First-principles data

Formula, Symmetry, Functional, ε_s
NaMg₂AlSe₄, I4̄2m, SG4, 8
HfIn2F8, C2/m, DFT (PBEsol), 7
RbLiGeF₆, P312, DFT (PBEsol), 5
Y₃NbO₇, Pnma, DFT (r2SCAN), 25
C₆H₄F₄Br₂As₂, P1̄, r2SCAN+D3(BJ)-ATM, 3
CsGaSe₂, C2/c, DFT (PBEsol), 9
Cs2MgGeS4, I-42m, DFT (PBEsol), 8
Li₂Ta₂Se₃S, P3m1, DFT (PBEsol), 15